First-principles data

At the rev-vdW-DF2 level, Pb₃GeSn₂S₂Se₄ [Amm2] (remark: doubtful: the cell and its end members may not have kept one structure) shows a Pb₂SnSSe₂–Ge₂SnSSe₂ mixing energy (I4mm endmembers as reference) of 4.944 meV/atom. At the r2SCAN level, PbGeSnSSe₂ [Amm2] (remark: doubtful: the cell and its end members may not have kept one structure) shows a Pb₂SnSSe₂–Ge₂SnSSe₂ mixing energy (I4mm endmembers as reference) of 19.75 meV/atom.